formula  symmetry  case  theory  remark  result
outward diffusion of O at the Si-terminated CoSi2(111) surface  -  the most weakly bound atom of an adsorbed layer of 4.0 O atoms/nm² (2 per cell), with the others left on the surface, from its most stable site 2.58 to 5.16 Å deep to that up to 2.58 Å deep  rev-vdW-DF2  not checked against measurements; the thin clean slab is slightly more stable with its upper planes slid; a whole plane shifted sideways, so it may depend on the slab's size  prefactor of the rate constant at 300 °C 7.2e+12 s⁻¹
amorphous In-Ga-Zn oxide (In:Ga:Zn = 1:3:2)  -  O atom (of a hydroxyl; neighbours Zn at 1.99 Å (which has 5 O), Zn at 2.01 Å (4 O); H at 0.969 Å; 0.97 Å from the defect) at interstitial H (charge -1; as a hydroxyl; nearest metals Zn at 2.4 Å, Zn at 2.5 Å, Zn at 2.8 Å, In at 2.9 Å and Ga at 2.9 Å)  LAK ΔSCF on r2SCAN geometries  a learned potential made the glass; metals trap two of the electrons, and in HSE06 such forms are almost never as stable as charge +1; without the cell's charged background, about 0.2 eV higher per unit of positive charge  O 1s BE shift vs. mean O BE of the defect-free film 0.93 eV
Al2La  Fd-3m  interstitial La  r2SCAN  this method missed its lab check on diffusion in compounds; its lowest form is La on Al's site plus Al interstitial; a lower path may exist  E_mig 1.79 eV; activation energy for diffusion (formation + migration), stoichiometric crystal at 300 °C 6.04 eV; activation energy for migration, measured from the lowest-lying metastable configuration on the path 0.17 eV
magnesium-doped HfO₂ in the polar Pca2_1 phase, Mg on 3.12% of cation sites with compensating V_O on 1.56% of O sites  -  clamped to the polar phase's (001) plane at -1% biaxial strain, in its own lowest orientation, one quasi-random Hf31MgO63 cell  HSE06 on r2SCAN+rVV10 geometries  not checked against measurements  HOMO offset relative to the polar Pca2_1 film, with levels aligned at the anions 0.00 eV; ΔE_CBM vs polar Pca21 film (anion alignment) 0.00 eV
4H-silicon carbide  -  Mg dopant on a Si site, in its lowest form at each charge  HSE06  not checked against measurements  change in defect formation energy at -1.5% volumetric strain under hydrostatic deformation, charge state 0 164 meV; change in defect formation energy at +1.5% volumetric strain under hydrostatic deformation, charge state 0 -164 meV; formation enthalpy change of the defect in charge state 0 with -2% equibiaxial strain in the (001) plane 263 meV; formation enthalpy change of the defect in charge state 0 with +2% equibiaxial strain in the (001) plane -328 meV; change in defect formation energy at -1% strain under uniaxial stress along [100] for charge state 0, most favorable orientation 52 meV; change in defect formation energy at +1% strain under uniaxial stress along [100] for charge state 0, most favorable orientation -66 meV
an isolated pair of neutral C and Se atoms  -  lowest electronic state found, classical scattering by the repulsive part of the potential, by centre-of-mass energy  scalar-relativistic r2SCAN  not checked against measurements  diffusion cross section at 100 eV 2.36 Å²; diffusion cross section at 300 eV 1.31 Å²; diffusion cross section at 1000 eV 0.593 Å²; diffusion cross section at 3000 eV 0.250 Å²
dissociation of adsorbed RuCl₂ into adsorbed RuCl and adsorbed Cl on the Ru/Si-terminated (110) surface of CsCl-type RuSi  -  -  rev-vdW-DF2  -  r(Ru···Cl) of the scissile bond in the transition structure 3.66 Å; magnitude of the imaginary frequency at the transition state in the rigid-slab approximation 37 cm-1; Q_ads^TS (Bader, net) -1.43 e; ZPE(TS) − ZPE(reactant state) -0.02 eV
a 6-atom Cu cluster on α-cristobalite SiO2(101) with 4.9 Si-CH3 per nm²  -  unreacted with the surface  HSE06+D3(BJ)//r2SCAN+rVV10  the same calculation in r2SCAN+rVV10 missed its lab check; a lower flat form between the capping groups may have been missed  energy of the heaped or upright form less the flat-lying form -0.25 eV
cubic gallium arsenide (GaAs)  F4̄3m, no. 216  substitutional Cu on the Ga site at the Ga-core 30° Shockley partial, Burgers vector 1/6⟨112⟩, line along ⟨110⟩, glide plane (111), core structure: glide set, with its core atoms paired along the line, one defect per 16.0 Å of line  HSE06 on r2SCAN geometries  not checked against measurements  ground-state charge of the core-segregated defect with EF at the middle of the band gap 0.00 e; most stable charge state in the bulk with the Fermi level at mid-gap -2 e; ε(0/-2) − E_VBM,bulk at the core 1.15 eV; bulk defect level (0/-1) above Ev 0.12 eV; bulk defect level (-1/-2) above Ev 0.49 eV
isolated slab with 8 metal-atom layers built from bulk ferroelectric Pca21 ZrO₂ in the (110) orientation  -  polar axis c, at +3% biaxial strain, bare  r2SCAN+rVV10  not checked against measurements  eff. coordination no., cation layer 1 from the surface, avg. of both faces 5.0; eff. coordination no., cation layer 2 from the surface, avg. of both faces 6.3; eff. coordination no., cation layer 3 from the surface, avg. of both faces 6.6; eff. coordination no., cation layer 4 from the surface, avg. of both faces 6.5
the gas-phase reaction SiCl(CH3)3 + B(OH)(OSiH3)2 → Si(CH3)3(OB(OSiH3)2) + HCl  -  second reactant: a molecular model of boron's hydroxyl; surface modeled: silica  ωB97X-D3(BJ)  -  d(Si–O) of the new bond in the first product 1.68 Å; Si-O Mayer BO (bond formed, product 1) 1.01; Hirshfeld atomic charge of the silicon at the reaction centre in the first product 0.46 e; H-Cl bond length in the second product (bond formed by the reaction) 1.28 Å; MBO of the newly formed H–Cl bond in product 2 0.99
C  Fd-3m  Os on C's site, net spin 1 μB at charge +1 and 0 μB at charge 0  HSE06 + one-dimensional multiphonon theory  from an extrapolated curve; other routes probably dominate; such values missed their lab check badly, and real capture can be far faster  hole trapping cross-section at 300 K, direct multiphonon mechanism, trap charge 0 before capture 2.2e-23 cm²; hole trapping cross-section at 150 K, direct multiphonon mechanism, trap charge 0 before capture 3e-23 cm²; hole trapping cross-section at 450 K, direct multiphonon mechanism, trap charge 0 before capture 2.2e-23 cm²; hole trapping coefficient at 300 K via direct multiphonon emission, trap charge state 0 prior to capture 3.3e-16 cm³/s; apparent activation energy Eσ for hole capture at charge 0, from the cross-section near 300 K -0.01 eV
cubic nickel monoaluminide (NiAl)  Pm3̄m, no. 221  argon trapped by the nickel vacancy  r2SCAN  not checked against measurements; the small cell strains the interstitial, raising its energy  log10 of the vacancy-to-host-atom ratio at which half of the argon is trapped at 100 °C -58.5; log10 of the vacancy-to-host-atom ratio at which half of the argon is trapped at 400 °C -32.3; log10 of the vacancy-to-host-atom ratio at which half of the argon is trapped at 800 °C -20.2
PCl₃ on p(2×2)-O/Ru(0001), 0.25 ML O in hcp hollows  -  coverage 0.99 per nm², intact  r2SCAN+rVV10  at best metastable, as a reacted form is lower in r2SCAN+rVV10  adsorption-induced deformation energy of the surface 0.16 eV; distortion energy of the adsorbate, E_dist,ads 0.01 eV; interaction energy (E_int) of the distorted fragments, adsorbate and surface -2.27 eV; E_ads,nl (nonlocal dispersion part of the adsorption energy) -0.55 eV; adsorption-induced change in zero-point energy 0.03 eV; highest harmonic wavenumber of the adsorbate 481 cm-1
wurtzite aluminum nitride  P6₃mc, no. 186  P dopant on an Al site, charge +2, no free-carrier scattering, 1e20 defects/cm³, averaged over directions  PBEsol (partly with r2SCAN force constants) + T-matrix and Boltzmann transport  the same calculation in r2SCAN missed its lab check on dopants that give free carriers; the defect's scattering is probably a little low  phonon heat conductivity at a temperature of 200 K 416 W m-1 K-1; phonon heat conductivity at a temperature of 400 K 164 W m-1 K-1; phonon heat conductivity at a temperature of 600 K 104 W m-1 K-1
B4 zinc oxide  -  Sb dopant on a Zn site, charge +1, no free-carrier scattering, 1e20 defects/cm³  HSE06 (partly with r2SCAN force constants) + T-matrix and Boltzmann transport  the same calculation in r2SCAN missed its lab check on dopants that give free carriers; the defect's scattering is probably a little low; the longest shear waves are probably too slow  mean phonon-defect scattering rate τ⁻¹ at a frequency of 0.5 THz 0.69 ns⁻¹; mean phonon-defect scattering rate τ⁻¹ at a frequency of 1 THz 15 ns⁻¹